DFT results

At the r2SCAN meta-GGA level, nitrogen substituting for oxygen in amorphous Ga2O3 (remark: a learned potential made the glass; not checked against measurements, and a related check on crystals missed; a single hole may be bound too weakly) shows a standard deviation over sites of the effective correlation energy U of 0.58 eV.
At the HSE06 (relaxed in HSE06) level, N occupying the oxygen site in a-InGaZnO4 cooled from the melt at 3 K/ps (remark: a learned potential made the glass; not checked against measurements, and a related check on crystals missed) shows a standard deviation over sites of the effective correlation energy U of 0.47 eV.
At the HSE06 hybrid DFT level, the nitrogen-on-oxygen substitutional defect in amorphous indium-gallium-zinc oxide (In:Ga:Zn molar ratio of 2:1:1) (remark: a learned potential made the glass; not checked against measurements, and a related check on crystals missed; a single hole may be bound too weakly) shows a standard deviation over sites of the effective correlation energy U of 0.62 eV.
According to HISS, the nitrogen-on-oxygen substitutional defect in amorphous indium-gallium-zinc oxide (In:Ga:Zn molar ratio of 1:4:1) (remark: a learned potential made the glass; not checked against measurements, and a related check on crystals missed; a single hole may be bound too weakly) has a standard deviation over sites of the effective correlation energy U of 0.66 eV.
According to DD-PBE0, N on O's site in amorphous In-Zn oxide (In:Zn = 1:3) (remark: a learned potential made the glass; not checked against measurements, and a related check on crystals missed; a single hole may be bound too weakly) has a standard deviation over sites of the effective correlation energy U of 0.30 eV.
At the r2SCAN meta-GGA level, the nitrogen-on-oxygen substitutional defect in amorphous indium-gallium-zinc oxide (In:Ga:Zn molar ratio of 1:1:4) (remark: a learned potential made the glass; not checked against measurements, and a related check on crystals missed; a single hole may be bound too weakly) shows a standard deviation over sites of the effective correlation energy U of 0.55 eV.